an extra Fe atom in hydrogenated amorphous silicon nitride (SiN:H) with 20% H, charge -1, Fermi level at mid-gap, mean over cells' lowest sites by r²SCAN (remark: not checked against measurements; the glass is a bond-switching model; the glass settled further in some cells) -> solution energy (against bulk Fe) 1.84 eV, solution energy (against a free Fe atom) -2.79 eV
Pca2₁ HfO₂ with Y on 6.25% and Ta on 6.25% of the cation sites, on a (001) polar-phase template at +2% epitaxial strain, in its own energetically favored orientation, one Hf₂₈Y₂Ta₂O₆₄ quasirandom configuration by HSE06 on r2SCAN+rVV10 geometries (remark: not checked against measurements) -> theoretical band gap (counting any defect levels) 5.40 eV
OH adsorbed on Mo(110) already carrying 2.9 (CH₃)₃CN adsorbates per square nanometre, simulation cell of 1.75 nm² in the surface plane by rev-vdW-DF2 -> net Bader charge on the adsorbate -0.64 e, work function change on adsorption -0.11 eV, highest harmonic wavenumber of the adsorbate 3601 cm-1
A-type lanthana, oxygen-site carbon (CO), M_tot = 0 μ_B at q = +4, M_tot = 1 μ_B at q = +3, metastable state at q = +4 by r²SCAN (remark: one charge is never the lowest (negative U); from an extrapolated curve; such barriers missed their lab check, and real ones can be far lower) -> classical capture barrier from the configuration-coordinate curves (electron capture at charge +4) 0.35 eV